DFT results

| compound | space group | case | functional | remark | result |
|---|---|---|---|---|---|
| PtCu2 | - | (001) surface slab, ≈11-Å-thick layer | HSEsol | - | density of electronic states g(E) within roughly 0.2 eV on either side of the Fermi level 0.305 states/eV per atom |
| Ti2PdCu2Zn2 | R-3m | (10-11) surface, 3.6 Å film | HISS | doubtful: it includes the strain energy of another functional's geometry | surface energy 1.5 J m-2 |
| Ti5Sn4 | P6_3/mcm | V_Ti^{×} center (7-fold site), supercell size: 36 atoms, chemical potential limit: Ti-rich | r2SCAN+SOC | doubtful: it includes the strain energy of another functional's geometry | formation energy 1.4 eV |
| Au5AgGa | P4/mmm | Li_Ga center, 1 out of 4 | r2SCAN+SOC | - | density of electronic states g(E) within roughly 0.4 eV on either side of the Fermi level 0.298 states/eV per atom |
| MgCd5STe5 | P3m1 | V_Cd^{×} center (site 2 of 5), 36 atoms/cell | PBEsol | doubtful | total magnetic moment per cell 0.214 μB; highest spin moment of any atom 0.034 μB |
| ordered AlP0.6Sb0.4 | Imm2 | - | DD-r2SCANH | - | theoretical width of the largest electronic gap close to E_F 1.597 eV; theoretical HOMO-LUMO gap 1.597 eV |
| MgCuIn4 | I4/mcm | V_In^{×} center, 24-atom host supercell, chemical potentials taken from the elemental phases | HSE06 | doubtful: it includes the strain energy of another functional's geometry | formation energy 0.7 eV |
| Ba2SrAl2As4 | P-1 | V_As^{×} center (7-fold site), 36 atoms/cell | r²SCAN | doubtful: the result may have an error that comes from the set-up or the analysis | mean radial displacement of the defect's first coordination shell (positive outward) -0.100 Å |